Computed values

## aluminum (Al) in Fm-3m, P replacing Al at the coherent twin interface with (111) twin plane, vs. its position in the bulk host
RPBE on rescaled r2SCAN geometries (VASP) results
remark: not checked against measurements; a lower structure may be missing
site energy (0.0 Å from the fault's middle, in hexagonal stacking): -0.052 eV
site energy (2.3 Å from the fault's middle, in cubic stacking): -0.065 eV

## the midpoint of the slip by 1/2[1-11] on (110) in a random bcc W0.25Ta0.75 alloy, without segregation
r2SCAN results
remark: rough
expansion normal to the fault: 0.17 Å

## AlMe2(OiPr) adsorbed on TiN(111), with a full layer of NH in the places of the next N, coverage 1.08 per nm², intact
rev-vdW-DF2 results
remark: an idealized termination
shortest bond from adsorbate Al to surface N: 2.00 Å

## gas-phase reaction B(OEt)3 → B(OH)(OEt)2 + C2H4
ωB97M-V//PBE0-D3(BJ) results
remark: not checked against measurements
reaction enthalpy at 298 K: 58.8 kJ/mol
Gibbs energy of reaction at 298 K and 1 bar: 8 kJ/mol
Gibbs energy of reaction at 500 K and 1 bar: -29 kJ/mol
Gibbs energy of reaction at 700 K and 1 bar: -65 kJ/mol

## the aqueous reaction HCl + GeCl2(OH)(OGeH3) → GeH3(OH) + GeCl3(OH), undissociated molecules at 1 mol/L in pure water, no explicit solvent
LC-ωPBE-D3(BJ)/SMD//B3LYP-D4 results
remark: checked against only a few measurements
Gibbs energy of reaction at 25 °C: -16.8 kJ/mol

## GaN (wurtzite), Zn content 8.33% and Si content 8.33% of cation sites, zero stress, one Ga40Zn4Si4N48 SQS supercell, coherent switching path through the planar layered-hexagonal structure
r2SCAN+rVV10 results
remark: this method missed its lab check; real films switch at far lower fields
intrinsic coercive field from the path's steepest slope (forward): 41.4 MV/cm
intrinsic coercive field from the path's steepest slope (backward): 42.6 MV/cm

## O-covered Mo(110) (0.50 ML, threefold sites, 2×1), C atom (bonded to 3 H and Al; one of 2 alike) of intact adsorbed AlMe3, at a coverage of 0.89/nm²
PBEsol ΔSCF on r2SCAN+rVV10 geometries results
remark: its lab check passed, but had no case like this; at best metastable, as a reacted form is lower
core-level C 1s binding energy (from the Fermi level, calibrated to one measured line): 283.11 eV

## isolated neutral Li–Mn diatomic system, μ < 0 if Mn is δ−, lowest-energy electronic solution found
scalar-relativistic r2SCAN results
dipole moment (0.7 Å apart): 2.61 D
dipole moment (0.8 Å apart): 2.37 D
dipole moment (0.9 Å apart): 2.02 D
dipole moment (1 Å apart): 1.64 D
dipole moment (1.1 Å apart): 0.95 D
dipole moment (1.2 Å apart): 0.30 D